Calculated properties

[LDA] SrLiNaGeS₄ (I-4) (remark: doubtful: the cell and its end members may not have kept one structure): energy of mixing from Li2SrGeS4 and Na2SrGeS4 in the I-42m structure = -7.094 meV/atom